Computed values

formula & space group & case & method & result \\
\hline
Ta2V3Cr & R-3m & - & r2SCAN & lowest optical phonon at the zone centre (negative if imaginary) 164.9 cm⁻¹ \\
InGaPSb & R3m & uniaxial [0001] strain of +3.6% & PBEsol & lowest optical phonon at the zone centre (negative if imaginary) 33.21 cm⁻¹ \\
Si (silicon) & C2/m & under 2 GPa pressure & PBEsol & lowest optical phonon at the zone centre (negative if imaginary) 57.87 cm⁻¹ \\
TaNbCo6 & Fm-3m & - & vdW-DF-cx & lowest optical phonon at the zone centre (negative if imaginary) 96.32 cm⁻¹ \\
Ag2ZnSiS4 & Pc & +3% biaxial strain in the (010) plane & r2SCAN & lowest optical phonon at the zone centre (negative if imaginary) 28.90 cm⁻¹; mean electronic relative permittivity 5.776; long-wavelength refractive index (mean over directions) 2.403 \\
orthorhombic magnesium silicon nitride & - & +1.6% biaxial strain in (001), no Poisson relaxation & PBEsol & lowest optical phonon at the zone centre (negative if imaginary) 215.8 cm⁻¹; mean electronic relative permittivity 4.472; long-wavelength refractive index (mean over directions) 2.115 \\
ZrZnCuIn & F4̄3m & - & HSE03 & lowest optical phonon at the zone centre (negative if imaginary) 128.6 cm⁻¹ \\
MnCoPtNi & Pmmm & - & PBEsol & lowest optical phonon at the zone centre (negative if imaginary) 156.5 cm⁻¹ \\
In₄PN₃ & Cm & - & PET-MAD-S 1.6 (machine-learned potential) & lowest optical phonon at the zone centre (negative if imaginary) 64.86 cm⁻¹ \\
HfTi2GeO8 & Cmm2 & - & r2SCAN & lowest optical phonon at the zone centre (negative if imaginary) -103.9 cm⁻¹; mean electronic relative permittivity 5.581; long-wavelength refractive index (mean over directions) 2.362 \\
Sr2NiCuSb2 & P-6m2 & +1.2% biaxial strain in the (0001) plane & r2SCAN & lowest optical phonon at the zone centre (negative if imaginary) 61.99 cm⁻¹ \\
Rb4AuI3 & Cmmm & at 6 GPa & r2SCAN+D4 & lowest optical phonon at the zone centre (negative if imaginary) -30.76 cm⁻¹; mean electronic relative permittivity 3.480; long-wavelength refractive index (mean over directions) 1.865 \\